DFT results

RPBE predicts that Ag at the Σ7 (111) twist grain boundary in fcc Cu (GB solute coverage = 0.86 atoms nm⁻²) (remark: the same calculation in r2SCAN missed its lab check) has a minimum segregation energy over all sites, relative to the most stable bulk Cu site (negative if bound) of -0.14 eV.